DFT results

crystal & space group & system & functional & remark & result \\
\hline
AlHCl on the mixed aluminum/ruthenium-terminated RuAl (110) surface & - & - & r2SCAN+rVV10//rev-vdW-DF2 & the same calculation in rev-vdW-DF2 missed its lab check; the slab's lower magnetic state isn't used & E_form (ref. Al(s), HCl(g)) -3.63 eV \\
a bilayer of α-In2Se3-type In2S3 (fourfold side down) on α-In2Se3-type In2S3 (fourfold side up) in AcBbA BcCaB stacking & - & at +4% biaxial strain, sites lettered from the bottom, anions in capitals & DFT-LDA & not checked against measurements & vertical distance between the nearest atomic planes of adjacent layers 2.718 Å; potential step ΔV (upper minus lower vacuum) 69.8 mV; interlayer C-mode frequency (rigid-layer approximation) 18.9 cm^-1; layer-breathing mode (LBM) frequency for rigid layers 27.8 cm^-1; V_top − V_bottom (mean electrostatic potential at each layer's atoms) 67.7 mV \\
the third transition state in the aqueous cleavage of the Si-O bond of SiF3-OAl(OH)3⁻ (a cluster model of a silicate of Al) by water & - & 3 further explicit waters, in pure water, associative path; at this point: H transfer & ωB97M-V/SMD//B3LYP-D4 & - & Wiberg bond index of the Si–O bond to the leaving group 0.63; IAO charge on the central Si atom 2.00 e; q_IAO(leaving O) -0.96 e \\
clean InAs(001)-(2×4)β2 & - & neutral P atom on As's site, 2.96 nm² cell & rev-vdW-DF2//r2SCAN+rVV10 & r2SCAN+rVV10 missed its lab check & E_seg(L7→L1), negative for favourable segregation 0.21 eV; segregation energy from the seventh atomic layer to the third atomic layer (a fourfold site) (negative if favourable) -0.07 eV; segregation energy from the seventh atomic layer to the third atomic layer (a threefold site next to one anion) (negative if favourable) 0.20 eV; segregation energy from layer 7 to layer 5, negative if favored -0.04 eV \\
reaction Mo((CH3)3CN)2(N(CH3)2)2* → Mo((CH3)3CN)2(CH3NCH2)(N(CH3)2)* + H* on Si-terminated tetragonal MoSi2(112) precovered with 2.4 N(CH3)2 per nm² & - & 1.65 nm² cell & harmonic transition-state theory on rev-vdW-DF2 & this method missed its lab check on clean surfaces' barriers; may be too fast, as any rise to the separated fragments isn't counted & log10 of the forward rate coefficient in s⁻¹ at 200 °C -6.4; log10 of the forward rate coefficient in s⁻¹ at 300 °C -3.3; log10 of the forward rate coefficient in s⁻¹ at 400 °C -1.1; log10(sr) at 300 °C, with sr the reactive sticking coefficient without blocking by the layer -9.0 \\
luzonite-type Ga0.75Al0.25As & - & Si-on-Al substitution, an ordered alloy & HSE06 + a hydrogenic model with r2SCAN's band mass & this method missed its lab check & (+/0) level relative to the valence band maximum 1.67 eV; (+/0) level's depth below the conduction band minimum 0.00 eV \\
cyclo-C(CH)CHCHCHCH adsorbed on Ir(100) & - & - & r2SCAN+rVV10//rev-vdW-DF2 & the same calculation in rev-vdW-DF2 missed its lab check & formation energy relative to CH4(g) and H2(g) 4.78 eV \\
dissociation of adsorbed AlI3 into adsorbed AlI2 and I on PF3-precovered Al/Ir-terminated IrAl(110) (2.9 PF3/nm²) & - & 1.02 nm² cell & rev-vdW-DF2 & this method missed its lab check on clean surfaces' barriers; the saddle has no imaginary mode on a rigid slab; the layer rearranges into a higher form than its reference, and a lower one may exist & ETS relative to the gas-phase reactant -2.66 eV; ETS(covered) − ETS(clean), both relative to the gas phase 0.57 eV \\
the first transition state in the aqueous oxidation of the Si-Si bond of Si(OH)3-SiH(SiH3)2 (a cluster model of silicon) by HO2⁻ & - & 3 further explicit waters, etchant at 1 mol/L, multistep oxidation; at this point: Si-O forms & B3LYP-D4/C-PCM & - & Si–Si(leaving group) distance 2.340 Å; imaginary-mode frequency νi (magnitude) 102 cm^-1; interatomic distance r(Si-O) for the developing bond 2.402 Å; angle between the forming bond and the leaving-group bond 80 deg \\
bare (10-10)-oriented AlN surface & - & ordered monolayer of the carboxylic acid C13H26O2 (R-COOH → RCOO* + H*, R = dodecyl, H* on a surface anion), 4.32 molecules per nm², 2 per cell & rev-vdW-DF2 & - & no. of gauche bonds in tails 0 per cell; mean number of adsorbate–substrate bonds 1.5 per molecule; avg. bond length, adsorbate O to substrate Al 1.84 Å \\
alpha-Al2O3 & R-3c, No. 167 & As-on-Al substitution, net spin 1 μB at charge -3 and 0 μB at charge -4, in a metastable form at charge -4 & DFT (r2SCAN) & one charge is never the lowest (negative U); an unsure charge correction; such barriers missed their lab check, and real ones can be far lower & classical electron-capture energy barrier from the crossing of the configuration-coordinate curves, initial charge -3 0.25 eV; Marcus barrier for electron capture in charge state -3 0.23 eV \\
Al(CH3CH(CH2)CH3)F2 adsorbed on Al-terminated D0₂₃-ZrAl3(110) & - & - & detailed balance with unit sticking on RPBE//rev-vdW-DF2 & the same calculation in rev-vdW-DF2 missed its lab check on binding energies & log10 k_des (s⁻¹) at 200 °C 5.2; log10 k_des (s⁻¹) at 300 °C 7.4; log10 k_des (s⁻¹) at 400 °C 9.0 \\
single arsenic vacancy near the interface of fully strained In0.5Al0.5As on (001)-oriented In0.5Ga0.5As & - & 3.7 Å into the In0.5Ga0.5As from interface 1, at a site bonded to 2 Ga + 2 In & hybrid DFT (HSE06) & one site in one model; a metastable level; this method missed its lab check & (+3/+2) charge transition level above the VBM of In0.5Ga0.5As 0.00 eV; E_CBM(In0.5Ga0.5As) − ε(+3/+2) 0.51 eV; (+3/+2) charge transition level above the VBM of In0.5Al0.5As 0.22 eV; E_CBM(In0.5Al0.5As) − ε(+3/+2) 1.11 eV \\
amorphous In-Zn-O with In:Zn = 5:1 & - & In atom (bonded to 5 O; 3.69 Å from the defect) at an O vacancy holding two H (charge 0; as two H on metals; the missing O was bonded to 3 In; nearest metals In at 2.0 Å, In at 2.3 Å, In at 2.5 Å, Zn at 2.9 Å and In at 3.4 Å) & HSE06 on r2SCAN geometries & such values missed their lab check, which had only other elements; a learned potential made the glass & ¹¹⁵In C_Q 128 MHz \\
oxygen adatom on rhodium (111) & - & - & r2SCAN+rVV10 & this method missed its lab check on barriers; the slab's magnetism may be an artefact & ΔE_hop, easy direction 0.539 eV \\
aqueous conversion of [Zn(C5H7NO4)(H2O)3] (trigonal bipyramidal, singlet, ligand bound by 1 amine N and 1 carboxyl O) to [Zn(C5H7NO4)(H2O)2] (trigonal bipyramidal, singlet, ligand bound by 1 amine N and 2 carboxyl O) & - & balanced by liquid water; ligand, in any protonation state: L-glutamate & PBE0-D3(BJ)/SMD//B3LYP-D4 with no outer waters & not checked against measurements & Gibbs energy change under standard-state conditions at 25 °C -11.8 kJ mol⁻¹ \\